{"compound": "Sn2Nb3Ta3", "space_group": "Pmm2, No. 25", "method": "Eliashberg theory (on r2SCAN's linear response, with PBEsol's spin-orbit correction)", "electronic heat capacity coefficient calculated with r2SCAN, after any correction for spin-orbit interaction [mJ/(mol K²)]": 53.88, "anisotropic Migdal–Eliashberg critical temperature Tc (r²SCAN, SOC-corrected where applicable) [K]": 16.0, "electron-phonon coupling parameter λel-ph": 1.50, "isotropic Eliashberg Tc (r2SCAN, SOC-corrected where applicable) [K]": 15.1, "relative spread of the superconducting gap over the Fermi surface (r2SCAN, with any SOC correction) [%]": 39, "r2SCAN London penetration depth λL in the clean limit, including any SOC correction [nm]": 97}
{"compound": "AlReSi", "space_group": "I4mm, No. 107", "method": "r2SCAN+rVV10", "energy relative to the most stable decomposition products [meV per atom]": 14}
{"compound": "AuCd-type IrMo (001)", "method": "r2SCAN meta-GGA", "vacuum work function [eV]": 5.02}
{"compound": "Al2AuKTe3Se", "space_group": "I4_1/acd, No. 142", "method": "r2SCAN meta-GGA", "mean atomic volume [Å3/atom]": 33.0}
{"compound": "Li3Sc3Mg2Pb4", "space_group": "P-43m", "system": "temperature: 300, grain: 50", "method": "Boltzmann equation in PET-MAD, on a structure that the potential relaxed and DFT didn't", "average lattice thermal conductivity at 300 K for a grain size of 50 nm (BTE, machine-learning potential) [W/m·K]": 2.06}
{"compound": "AlGa3As4", "space_group": "I-42m, No. 121", "method": "HSEsol", "high-frequency relative permittivity": 10.08, "lowest optical phonon frequency at Γ [cm⁻¹]": 85, "highest phonon frequency at Γ with the non-analytical term correction [cm⁻¹]": 380}
{"compound": "Al3Be17Co4", "space_group": "P-43m, No. 215", "method": "r2SCAN meta-GGA", "rigidity modulus [GPa]": 157, "Young modulus [GPa]": 355}
{"compound": "spinel Co2MgO4", "method": "r2SCAN meta-GGA", "percentage of the positive CTE contribution offset by negative-Grüneisen modes at 300 K (r2SCAN) [%]": 5, "mean linear thermal expansion coefficient at 300 K within the full quasi-harmonic approximation (r2SCAN) [10⁻⁶/K]": 4.6}
{"compound": "Cu3TaMg2As4", "space_group": "P-42m, No. 111", "system": "gap: HSE06, wavelength: 589, thickness: 500", "method": "an independent-particle absorption spectrum (r2SCAN, shifted to HSE06's gap)", "calculated optical absorption edge minus bandgap [eV]": 0.74, "real refractive index (589 nm)": 3.91, "birefringence Δn at 589 nm": 0.393}
{"compound": "Be3MgSe4", "space_group": "I-42m, No. 121", "method": "r2SCAN+rVV10", "density [g/cc]": 3.99, "energy relative to the most stable decomposition products [meV per atom]": 59, "cohesive energy [eV per atom]": 4.05}
{"compound": "Ta2Mg5CaO2N6", "space_group": "Pc, No. 7", "method": "DFT (PBEsol)", "mean atomic volume [Å3/atom]": 10.5}
{"compound": "ZnHgRbF6", "space_group": "P4_2/mmc, No. 131", "method": "r2SCAN meta-GGA", "rigidity modulus [GPa]": 27, "Young modulus [GPa]": 73}